Relaxed structures from a DFT study of P on Sb's site at the Sb core of the 90° Shockley partial in GaSb (F-43m)

They can include metastable forms and reference structures, such as a clean host or a free molecule. Learned potentials proposed many of the starting structures, and made any amorphous part.

The defect in the dipole's cell (Ga288PSb287, charge -2), relaxed in r2SCAN:
576
Lattice="21.2393 -21.3152 0.0118 23.7565 21.3152 -0.032 0 0 17.3492" pbc="T T T"
Sb 22.117 -18.206 0.016
Ga 24.591 -17.305 0.015
Sb 16.966 -14.643 0.009
Sb 24.487 -14.648 0.011
Ga 19.476 -13.752 0.013
Ga 26.952 -13.71 0.006
Sb 11.874 -11.113 0.018
Sb 19.442 -11.089 0.011
Sb 26.92 -11.07 0.003
Ga 21.952 -10.205 0.008
Sb 29.431 -7.553 -0.005
Sb 21.985 -7.547 0.011
Ga 24.493 -6.652 0.006
Ga 31.922 -6.683 0.017
Ga 9.302 -6.622 0.017
Ga 16.979 -6.648 0.005
Sb 9.21 -3.956 0.021
Sb 17.104 -3.985 0.001
Sb 24.637 -3.999 -0.001
Ga 4.144 -3.103 0.019
Ga 19.658 -3.111 0.008
Sb 20.008 -0.463 0.008
Ga 1.248 0.452 0.045
Ga 22.523 0.453 -0.006
Sb 38.338 3.048 -0.003
Sb 22.853 3.101 0.005
Sb 15.513 3.24 0.002
Ga 33.034 3.845 0.018
Ga 25.383 3.999 0.002
Ga 40.829 4.011 -0.014
Ga 17.995 4.054 0.005
Sb 33.085 6.559 0.004
Sb 18.065 6.687 0.003
Sb 25.5 6.659 0.002
Ga 28.025 7.538 0.006
Ga 35.61 7.498 -0.015
Ga 20.55 7.566 -0.001
Sb 20.572 10.213 -0.002
Sb 28.061 10.205 0
Ga 15.605 11.057 0.012
Ga 23.06 11.107 -0.008
Ga 30.58 11.091 0.007
Sb 15.58 13.688 0.042
Sb 23.02 13.762 -0.014
Sb 30.553 13.763 -0.007
Ga 18.047 14.59 -0.024
Ga 25.513 14.652 -0.012
Sb 25.406 17.31 -0.02
Ga 20.374 18.178 -0.028
Ga 34.442 -3.297 0.137
Sb 3.785 -0.445 0.106
Ga 8.598 0.435 0.081
Ga 14.945 0.68 0.347
Sb 34.916 -0.709 0.569
Ga 12.657 0.669 1.345
Sb 37.559 -0.642 1.896
Sb 13.229 -3.86 2.007
Sb 11.874 3.162 2.025
Sb 30.624 -11.09 2.146
Ga 13.171 -6.551 2.097
Ga 37.988 -3.247 2.146
Sb 31.02 -0.482 2.097
Ga 26.227 0.455 2.142
Ga 42.532 0.469 2.148
Ga 7.027 4.059 2.125
Ga 14.282 4.163 2.131
Sb 36.873 6.553 2.15
Ga 9.413 7.6 2.099
Sb 21.639 17.286 2.139
Ga 24.11 18.191 2.144
Sb 18.381 -18.197 2.176
Ga 20.868 -17.296 2.184
Sb 20.747 -14.642 2.178
Sb 28.187 -14.617 2.156
Ga 15.645 -13.806 2.178
Ga 23.24 -13.754 2.176
Sb 15.646 -11.114 2.172
Sb 23.199 -11.099 2.174
Ga 33.123 -10.273 2.158
Ga 10.619 -10.171 2.189
Ga 18.17 -10.212 2.182
Ga 25.688 -10.198 2.176
Sb 33.111 -7.652 2.164
Sb 10.633 -7.47 2.18
Sb 18.21 -7.537 2.191
Sb 25.716 -7.548 2.174
Ga 20.74 -6.66 2.183
Ga 28.212 -6.665 2.163
Sb 5.452 -3.969 2.197
Sb 20.875 -3.998 2.188
Sb 28.305 -4.013 2.164
Ga 23.408 -3.099 2.168
Ga 30.8 -3.14 2.158
Ga 7.96 -3.02 2.234
Ga 15.861 -3.043 2.151
Sb 23.691 -0.446 2.185
Ga 18.904 0.442 2.21
Sb 34.267 2.976 2.247
Sb 4.592 3.102 2.173
Sb 19.147 3.098 2.176
Sb 26.626 3.098 2.168
Ga 36.916 3.838 2.153
Ga 29.208 3.94 2.154
Ga 21.645 3.997 2.178
Sb 29.292 6.621 2.165
Sb 21.761 6.655 2.171
Sb 14.343 6.776 2.16
Ga 31.839 7.484 2.185
Ga 16.844 7.563 2.171
Ga 24.262 7.556 2.17
Sb 16.85 10.193 2.175
Sb 24.302 10.217 2.166
Sb 31.866 10.186 2.17
Ga 19.326 11.093 2.165
Ga 26.809 11.109 2.168
Sb 19.285 13.738 2.159
Sb 26.785 13.774 2.162
Ga 21.76 14.636 2.156
Ga 29.293 14.68 2.165
Sb 23.79 20.852 2.164
Ga 35.59 -6.816 2.255
Sb 35.556 -4.193 2.326
Sb 16.409 -0.425 2.25
Ga 5.087 0.459 2.259
Sb 7.678 -0.354 2.421
Ga 33.495 0.404 2.501
Sb 12.668 -0.375 3.877
Ga 12.079 -2.972 4.229
Sb 41.237 -0.466 4.241
Ga 38.66 0.433 4.175
Ga 10.668 4.115 4.225
Sb 16.963 -14.659 4.342
Sb 24.477 -14.655 4.347
Ga 19.473 -13.765 4.345
Ga 26.954 -13.763 4.34
Sb 19.443 -11.103 4.345
Sb 26.904 -11.118 4.34
Ga 14.39 -10.164 4.33
Ga 21.952 -10.216 4.344
Ga 29.386 -10.246 4.323
Sb 21.99 -7.557 4.345
Sb 29.378 -7.617 4.333
Sb 14.41 -7.467 4.305
Ga 31.877 -6.837 4.332
Ga 24.494 -6.656 4.342
Sb 31.864 -4.225 4.328
Sb 39.202 -4.061 4.343
Sb 24.614 -4.002 4.342
Ga 27.119 -3.106 4.333
Sb 27.378 -0.454 4.332
Ga 29.88 0.417 4.278
Ga 1.245 0.456 4.342
Sb 15.427 3.115 4.282
Sb 22.865 3.1 4.346
Sb 38.31 3.081 4.308
Sb 8.203 3.231 4.328
Ga 17.921 3.979 4.337
Ga 25.395 4.001 4.338
Ga 40.829 3.994 4.305
Sb 18.034 6.632 4.336
Sb 10.652 6.743 4.253
Sb 25.513 6.666 4.336
Ga 20.521 7.534 4.337
Ga 28.043 7.544 4.332
Ga 35.622 7.496 4.33
Ga 13.125 7.609 4.336
Sb 13.115 10.229 4.34
Sb 20.554 10.188 4.332
Sb 28.088 10.222 4.33
Ga 23.042 11.091 4.334
Ga 30.61 11.136 4.329
Sb 23.007 13.748 4.328
Sb 30.619 13.828 4.325
Ga 18.049 14.607 4.335
Ga 25.497 14.64 4.326
Sb 25.374 17.296 4.32
Ga 20.4 18.197 4.306
Sb 22.121 -18.205 4.353
Ga 24.596 -17.305 4.354
Sb 11.878 -11.115 4.352
Ga 16.957 -6.608 4.358
Ga 9.386 -6.502 4.357
Sb 17.054 -3.935 4.37
Sb 9.412 -3.79 4.361
Ga 4.105 -3.118 4.353
Ga 19.635 -3.09 4.36
Sb 3.756 -0.457 4.359
Sb 19.974 -0.441 4.442
Ga 15.152 0.439 4.399
Ga 22.517 0.45 4.388
Sb 30.429 3.044 4.361
Ga 33.054 3.875 4.43
Sb 33.087 6.577 4.386
Ga 15.62 11.029 4.355
Sb 15.605 13.651 4.382
Ga 34.286 -3.305 4.488
Ga 8.793 0.665 4.695
Sb 33.791 -0.708 4.957
Ga 11.073 0.657 5.7
Sb 31.189 -0.67 6.299
Sb 37.69 -0.496 6.417
Ga 42.465 0.446 6.441
Sb 11.815 3.149 6.375
Ga 9.424 7.583 6.443
Sb 18.348 -18.21 6.516
Ga 20.845 -17.313 6.52
Sb 20.733 -14.655 6.52
Sb 28.185 -14.609 6.524
Ga 15.697 -13.75 6.511
Ga 23.229 -13.768 6.518
Sb 15.672 -11.077 6.496
Sb 23.187 -11.111 6.517
Sb 30.628 -11.098 6.49
Ga 10.621 -10.175 6.521
Ga 18.194 -10.198 6.512
Ga 25.677 -10.215 6.507
Ga 33.114 -10.24 6.521
Sb 25.7 -7.566 6.513
Sb 33.104 -7.619 6.527
Sb 10.633 -7.475 6.523
Sb 18.232 -7.534 6.508
Ga 35.597 -6.809 6.55
Ga 20.759 -6.657 6.514
Ga 28.195 -6.704 6.508
Ga 13.168 -6.554 6.495
Sb 28.26 -4.061 6.513
Sb 5.425 -4.005 6.509
Sb 20.897 -4 6.517
Sb 13.218 -3.861 6.486
Ga 30.751 -3.266 6.51
Ga 37.947 -3.16 6.494
Ga 23.432 -3.102 6.527
Ga 7.92 -3.05 6.508
Sb 23.753 -0.452 6.536
Ga 26.265 0.466 6.527
Sb 4.591 3.115 6.513
Sb 19.121 3.09 6.514
Sb 26.62 3.111 6.516
Ga 14.298 4.022 6.471
Ga 21.634 3.985 6.509
Ga 29.182 3.973 6.516
Ga 37.031 3.972 6.519
Ga 7.037 4.071 6.524
Sb 21.754 6.648 6.506
Sb 29.284 6.646 6.513
Sb 36.946 6.646 6.497
Sb 14.319 6.673 6.495
Ga 16.817 7.515 6.505
Ga 24.26 7.543 6.504
Ga 31.818 7.535 6.525
Sb 16.845 10.151 6.516
Sb 24.298 10.204 6.5
Sb 31.857 10.219 6.507
Ga 19.319 11.069 6.501
Ga 26.806 11.09 6.497
Sb 19.29 13.716 6.496
Sb 26.773 13.754 6.492
Ga 21.756 14.646 6.493
Ga 29.278 14.65 6.488
Sb 21.637 17.303 6.491
Ga 24.112 18.205 6.491
Sb 23.787 20.868 6.474
Sb 35.558 -4.185 6.596
Ga 15.813 -3.003 6.561
Sb 7.338 -0.432 6.616
Ga 18.672 0.449 6.602
Ga 4.859 0.454 6.561
Sb 34.512 3.046 6.592
Sb 16.067 -0.341 6.749
Ga 35.237 0.464 6.806
Sb 11.071 -0.408 8.207
Sb 14.445 -7.517 8.642
Ga 11.71 -3.003 8.555
Sb 27.563 -0.457 8.629
Sb 41.346 -0.468 8.649
Ga 30.166 0.392 8.637
Ga 38.824 0.382 8.637
Ga 10.682 4.098 8.563
Sb 10.643 6.725 8.613
Sb 22.113 -18.208 8.69
Ga 24.588 -17.308 8.689
Sb 24.484 -14.651 8.687
Sb 16.965 -14.648 8.687
Ga 19.474 -13.754 8.692
Ga 26.95 -13.714 8.68
Sb 11.88 -11.103 8.694
Sb 19.444 -11.089 8.689
Sb 26.917 -11.073 8.679
Ga 14.403 -10.197 8.67
Ga 21.955 -10.204 8.688
Ga 29.407 -10.198 8.657
Sb 29.426 -7.558 8.68
Sb 21.992 -7.543 8.69
Ga 31.921 -6.7 8.696
Ga 9.302 -6.623 8.692
Ga 16.984 -6.644 8.68
Ga 24.502 -6.649 8.689
Sb 31.95 -4.063 8.745
Sb 39.165 -4.077 8.667
Sb 9.21 -3.956 8.695
Sb 17.11 -3.982 8.676
Sb 24.652 -3.99 8.704
Ga 4.143 -3.103 8.692
Ga 19.665 -3.107 8.687
Ga 27.181 -3.098 8.712
Sb 20.022 -0.46 8.691
Ga 1.233 0.449 8.71
Ga 22.544 0.451 8.691
Sb 38.332 3.037 8.677
Sb 8.265 3.114 8.663
Sb 22.856 3.101 8.683
Sb 30.483 3.053 8.66
Sb 15.512 3.241 8.679
Ga 33.078 3.902 8.714
Ga 25.385 4 8.686
Ga 40.823 4.001 8.667
Ga 17.993 4.057 8.682
Sb 33.095 6.597 8.678
Sb 18.063 6.688 8.681
Sb 25.501 6.66 8.679
Ga 28.027 7.535 8.682
Ga 35.627 7.512 8.667
Ga 13.119 7.592 8.662
Ga 20.547 7.568 8.674
Sb 13.105 10.224 8.682
Sb 20.57 10.215 8.674
Sb 28.063 10.202 8.674
Ga 15.612 11.025 8.679
Ga 23.058 11.11 8.667
Ga 30.58 11.092 8.681
Sb 15.595 13.647 8.694
Sb 23.018 13.765 8.663
Sb 30.553 13.764 8.668
Ga 18.044 14.598 8.655
Ga 25.511 14.655 8.662
Sb 25.403 17.312 8.655
Ga 20.373 18.185 8.664
Ga 34.451 -3.286 8.803
Sb 3.775 -0.446 8.775
Ga 8.599 0.434 8.756
Ga 14.941 0.682 9.023
Sb 34.909 -0.689 9.164
Ga 12.654 0.669 10.021
Sb 13.227 -3.86 10.68
Sb 37.495 -0.647 10.696
Sb 11.873 3.161 10.702
Sb 28.187 -14.612 10.833
Sb 15.649 -11.111 10.848
Sb 30.62 -11.082 10.826
Ga 13.172 -6.55 10.772
Ga 15.858 -3.043 10.822
Ga 26.339 0.445 10.837
Ga 42.521 0.463 10.817
Sb 4.592 3.105 10.847
Sb 26.645 3.099 10.842
Ga 36.925 3.838 10.838
Ga 7.026 4.063 10.8
Ga 14.282 4.158 10.811
Sb 29.299 6.625 10.841
Sb 36.88 6.555 10.831
Sb 21.761 6.658 10.844
Sb 14.346 6.769 10.846
Ga 9.412 7.605 10.777
Ga 24.262 7.558 10.845
Sb 24.302 10.219 10.84
Sb 31.866 10.193 10.846
Ga 19.325 11.096 10.841
Ga 26.809 11.111 10.84
Sb 19.281 13.742 10.837
Sb 26.785 13.776 10.834
Ga 21.757 14.639 10.832
Ga 29.293 14.68 10.84
Sb 21.641 17.289 10.823
Ga 24.111 18.194 10.821
Sb 23.783 20.854 10.831
Sb 18.377 -18.199 10.856
Ga 20.865 -17.295 10.86
Sb 20.749 -14.641 10.856
Ga 15.648 -13.803 10.856
Ga 23.242 -13.751 10.853
Sb 23.206 -11.095 10.852
Ga 10.621 -10.17 10.867
Ga 18.173 -10.208 10.859
Ga 25.696 -10.191 10.854
Ga 33.099 -10.221 10.867
Sb 33.079 -7.585 10.891
Sb 10.633 -7.469 10.855
Sb 18.215 -7.533 10.866
Sb 25.726 -7.542 10.855
Ga 35.593 -6.869 10.883
Ga 20.745 -6.655 10.86
Ga 28.219 -6.653 10.853
Sb 5.452 -3.968 10.87
Sb 20.879 -3.992 10.868
Sb 28.376 -4.008 10.891
Ga 37.926 -3.256 10.858
Ga 23.413 -3.091 10.86
Ga 7.96 -3.02 10.907
Sb 31.128 -0.54 10.911
Sb 16.407 -0.427 10.922
Sb 23.764 -0.444 10.858
Ga 18.901 0.445 10.884
Ga 5.083 0.46 10.928
Sb 34.278 2.999 10.918
Sb 19.147 3.101 10.852
Ga 29.221 3.944 10.856
Ga 21.644 4.001 10.852
Ga 31.843 7.495 10.868
Ga 16.845 7.565 10.851
Sb 16.851 10.195 10.858
Sb 35.514 -4.274 10.979
Ga 30.923 -3.221 11.048
Sb 7.675 -0.354 11.093
Ga 33.569 0.419 11.124
Sb 12.666 -0.377 12.55
Ga 12.078 -2.974 12.904
Sb 41.282 -0.456 12.946
Ga 38.709 0.41 12.889
Ga 10.669 4.117 12.9
Sb 10.653 6.746 12.928
Sb 22.128 -18.196 13.027
Ga 24.604 -17.29 13.029
Sb 16.965 -14.66 13.019
Sb 24.493 -14.636 13.022
Ga 19.473 -13.762 13.022
Ga 26.971 -13.728 13.016
Sb 11.88 -11.117 13.029
Sb 19.447 -11.1 13.02
Sb 26.94 -11.073 13.017
Ga 14.389 -10.164 13.006
Ga 21.955 -10.211 13.02
Ga 29.427 -10.171 13.001
Sb 21.996 -7.552 13.021
Sb 14.409 -7.468 12.98
Sb 29.449 -7.522 13.016
Ga 16.956 -6.608 13.032
Ga 24.501 -6.647 13.022
Ga 9.386 -6.502 13.033
Ga 31.899 -6.507 13.025
P 31.92 -4.105 13.048
Sb 39.193 -4.056 13.027
Sb 24.632 -3.993 13.022
Sb 17.048 -3.935 13.043
Sb 9.411 -3.79 13.035
Ga 4.108 -3.116 13.026
Ga 19.625 -3.087 13.03
Ga 27.143 -3.098 13.035
Sb 34.861 -0.808 13.025
Sb 3.757 -0.455 13.029
Sb 27.49 -0.455 13.036
Ga 1.248 0.462 13.008
Ga 22.533 0.451 13.042
Sb 30.44 3.039 13.049
Sb 15.431 3.107 12.955
Sb 22.868 3.103 13.015
Sb 38.308 3.062 12.994
Sb 8.203 3.233 13.002
Ga 17.921 3.984 13.013
Ga 25.4 3.999 13.012
Ga 40.817 3.992 12.984
Sb 18.034 6.637 13.016
Sb 25.516 6.665 13.006
Ga 20.523 7.535 13.011
Ga 28.044 7.55 13.005
Ga 35.623 7.493 13.009
Ga 13.123 7.619 13.012
Sb 13.116 10.243 13.015
Sb 20.556 10.188 13.005
Sb 28.088 10.226 13.002
Ga 15.621 11.048 13.035
Ga 23.044 11.092 13.008
Ga 30.611 11.137 13.008
Sb 23.007 13.748 13.001
Sb 30.619 13.828 13.001
Ga 18.041 14.615 13.012
Ga 25.497 14.641 13
Sb 25.379 17.297 12.993
Ga 20.395 18.206 12.985
Ga 34.168 -3.343 13.087
Sb 19.984 -0.44 13.104
Ga 15.15 0.433 13.071
Ga 33.043 3.875 13.105
Sb 33.09 6.577 13.062
Sb 15.592 13.669 13.057
Ga 30.046 0.379 13.151
Ga 8.79 0.666 13.368
Ga 11.072 0.657 14.373
Ga 30.891 -3.12 15.013
Sb 11.816 3.148 15.048
Sb 31.504 -0.548 15.149
Sb 37.673 -0.471 15.133
Ga 42.519 0.453 15.12
Ga 14.3 4.016 15.14
Ga 9.428 7.595 15.115
Sb 18.355 -18.208 15.189
Ga 20.85 -17.307 15.194
Sb 20.741 -14.648 15.193
Sb 28.189 -14.599 15.198
Ga 15.68 -13.766 15.183
Ga 23.236 -13.758 15.192
Sb 15.664 -11.088 15.17
Sb 23.2 -11.1 15.19
Sb 30.634 -11.081 15.162
Ga 10.62 -10.176 15.196
Ga 18.186 -10.204 15.185
Ga 25.69 -10.194 15.18
Ga 33.103 -10.18 15.167
Sb 10.631 -7.477 15.198
Sb 18.226 -7.539 15.182
Sb 25.721 -7.545 15.188
Sb 33.092 -7.542 15.168
Ga 35.595 -6.77 15.236
Ga 20.752 -6.66 15.186
Ga 28.214 -6.652 15.179
Ga 13.166 -6.556 15.17
Sb 35.51 -4.152 15.231
Sb 5.426 -4.004 15.184
Sb 20.882 -4.002 15.183
Sb 28.379 -4.015 15.167
Sb 13.215 -3.862 15.16
Ga 23.412 -3.101 15.186
Ga 37.916 -3.125 15.152
Ga 7.921 -3.049 15.183
Ga 15.81 -3.004 15.235
Sb 23.744 -0.453 15.194
Ga 4.858 0.457 15.234
Ga 26.256 0.46 15.175
Sb 4.594 3.12 15.187
Sb 19.123 3.089 15.185
Sb 26.622 3.108 15.186
Ga 36.989 3.926 15.187
Ga 21.636 3.985 15.179
Ga 29.183 3.988 15.189
Ga 7.039 4.079 15.197
Sb 21.756 6.647 15.178
Sb 36.93 6.613 15.175
Sb 14.325 6.666 15.159
Sb 29.28 6.656 15.185
Ga 16.815 7.529 15.183
Ga 24.262 7.542 15.176
Ga 31.819 7.527 15.203
Sb 16.841 10.168 15.198
Sb 24.299 10.203 15.173
Sb 31.858 10.213 15.184
Ga 19.322 11.067 15.174
Ga 26.806 11.091 15.171
Sb 19.289 13.712 15.165
Sb 26.774 13.754 15.165
Ga 21.756 14.643 15.168
Ga 29.279 14.651 15.164
Sb 21.645 17.3 15.157
Ga 24.118 18.205 15.163
Sb 23.823 20.871 15.156
Sb 7.337 -0.431 15.289
Ga 18.672 0.449 15.264
Sb 34.465 2.976 15.25
Sb 16.067 -0.343 15.419
Ga 35.049 0.336 15.397
Sb 11.071 -0.408 16.882
Ga 30.013 0.332 17.137
Ga 11.71 -3.002 17.231
Ga 38.917 0.424 17.246
Ga 10.683 4.099 17.235
Ga 14.396 -10.204 17.342
Ga 29.409 -10.192 17.332
Sb 14.441 -7.522 17.316
Sb 39.168 -4.09 17.298
Sb 31.941 -4.049 17.307
Ga 27.155 -3.097 17.323
Sb 27.45 -0.456 17.332
Sb 41.399 -0.47 17.32
Sb 30.433 3.003 17.32
Sb 8.266 3.115 17.335
Sb 10.645 6.727 17.282
Ga 13.123 7.592 17.313
Sb 13.109 10.225 17.31
